formula  space group  system  theory  electron work function [eV]
Sn2Lu(0 0 1)  #63  4.3-Å-thick slab  BEEF-vdW  3.92